OH-terminated monoclinic HfO2(-111) (2.3 terminal and 2.3 bridging OH nm⁻²), (dimethylamino)trimethylsilane adsorbed, A = 1.31 nm² per cell
functional: transition-state theory on rev-vdW-DF2//r²SCAN+rVV10
remark: not checked against measurements
Arrhenius activation energy of molecular desorption (250 °C): 0.84 eV
log10 of the rate constant of molecular desorption in s⁻¹ (150 °C): 9.9
log10 of the rate constant of molecular desorption in s⁻¹ (250 °C): 11.8
log10 of the rate constant of molecular desorption in s⁻¹ (350 °C): 13.1

hydroxylated (101) face of α-cristobalite SiO2 with 4.9 OH nm⁻² present as single silanols, band of the torsion of OH bonded to Si (mixed with the symmetric N-C stretch of CH3 bonded to N; the 2nd highest in wavenumber of 3 such; one mode per cell) at the reacting site after the step O-H* + SiMe2(NMe2)2 → O-SiMe(NMe2)2* + CH4, in-plane cell area of 1.6 nm²
functional: rev-vdW-DF2
remark: not checked against measurements; the product may have lower forms
infrared intensity (per cell, field normal to the surface): 40 km/mol

bare Mo(110) slab, reaction GaMe3 → GaMe2* + Me* (GaMe3 = trimethylgallium) at a full inhibitor layer of butanethiol (bound by BuSH → C4H9S* + ½ H2; 5.9 per nm²), surface cell area 1.54 nm², p = 10 Pa
functional: transition-state theory on optB88-vdW//r²SCAN+rVV10
remark: not checked against measurements; a higher saddle may lie on the way; from a constrained structure, not a true saddle; the inhibitors move aside, over an unknown barrier; the top may be a constrained point on the way into the layer; with estimated vibrations
log10 of the rate constant of the reaction from the adsorbed state in s⁻¹ (250 °C): -13.6

amorphous form of InGaZnO4, O atom (bonded to 2 Ga and 1 Zn; 3.25 Å from the defect) at an O vacancy (charge 0; the missing O was bonded to 1 Ga and 2 Zn; nearest metals Zn at 1.6 Å, Ga at 1.7 Å, Zn at 1.8 Å, Zn at 2.7 Å and Zn at 3.3 Å)
functional: r2SCAN
remark: such values missed their lab check; a learned potential made the glass
quadrupole coupling C_Q of ¹⁷O: 5.14 MHz
field-gradient asymmetry η: 0.39

ion-pair production in the gas phase (e + HfF4(AsH3) → AsH3⁺ + HfF4⁻ + e)
functional: B2GP-PLYP-D3(BJ)//ωB97X-D3(BJ)
remark: not checked against measurements
thermochemical threshold energy at 0 K: 9.67 eV

the gas-phase dissociative electron attachment e⁻ + AlHPh → AlPh⁻ + H
functional: B2GP-PLYP-D3(BJ)//ωB97X-D3(BJ)
remark: not checked against measurements
thermochemical threshold energy at 0 K: 1.73 eV

gas-phase ion-pair formation e⁻ + InH3(py) → InH2(py)⁺ + H⁻ + e⁻, py: pyridine
functional: r²SCAN-D4//ωB97X-D3(BJ)
remark: not checked against measurements
thermochemical threshold energy at 0 K: 7.65 eV

amorphous In-Ga-O with In:Ga = 3:1, Ga atom (neighbours O at 1.86, 1.91 and 1.97 Å; H at 1.54 Å; nearest metal In at 3.15 Å; 1.54 Å from the defect) at interstitial H (charge -1; as H on metal; nearest metals Ga at 1.5 Å, Ga at 3.0 Å, In at 3.0 Å, Ga at 3.1 Å and Ga at 3.2 Å)
functional: LAK on r²SCAN geometries
remark: such values missed their lab check; a learned potential made the glass; usually not the lowest form at this charge
quadrupole coupling C_Q of ⁷¹Ga: 30.0 MHz
field-gradient asymmetry η: 0.83

β-trisilicon tetranitride, Hf(Si) defect, neutral charge state
functional: PBEsol
remark: its small supercell probably lowers the symmetry
on-site force constant of Hf (softest direction): 27.2 eV/Å²
on-site force constant of Hf (intermediate direction): 35.1 eV/Å²
on-site force constant of Hf (stiffest direction): 41.8 eV/Å²

Ga vacancy near the interface of Al2O3 on GaN(0001), 6.1 Å deep in GaN from interface 1, the Ga-polar (0001) face of GaN in contact with Al2O3, 4-fold N coordinated
functional: HSE06
remark: one site in one model; a metastable level; a broken-symmetry spin state; this method missed its lab check
transition level above valence band of GaN (+1/0): 0.72 eV
transition level below conduction band of GaN (+1/0): 2.49 eV
transition level above valence band of amorphous Al2O3 (+1/0): 1.09 eV
transition level below conduction band of amorphous Al2O3 (+1/0): 4.34 eV

zinc-blende gallium(III) arsenide in #216, v(As)-v(Ga) associate, charge +1, spin 1/2, about Cs symmetry, nucleus: As with 3 Ga at 2.41 to 2.44 Å, 3.63 Å from the atom with the most spin, mean of 2 alike
functional: PBEsol on HSE06 geometries
remark: sensitive to the k-mesh; the isotropic part lacks core polarization; in a test radical the isotropic part was over 25% off the all-electron value
isotropic ⁷⁵As hyperfine coupling a: 95.1 MHz
axial ⁷⁵As hyperfine coupling b (A∥ = a + 2b): 16.2 MHz

pristine monoclinic WO3(001), ligand transfer O* + SOCl2 → O-SOCl* + Cl*, which hands Cl to a top W atom (originally bonded to 5 O), surface area of 1.08 nm² per cell
functional: RPBE//r²SCAN+rVV10
remark: not checked against measurements; other bonds change too
reaction energy (from the separated reactants to the product): 1.15 eV